Calculated properties

## Ge<sub>4</sub>TeSe<sub>7</sub> in P3m1
MACE-MPA-0 (machine-learned potential) results
remark: doubtful: the cell and its end members may not have kept one structure
energy of mixing from GeTe2 and GeSe2 in the P-3m1 structure: 5.402 meV/atom